First-principles data

tantalum monophosphide in P-6m2, #187 by GGA-PBE -> formation energy -0.96 eV/atom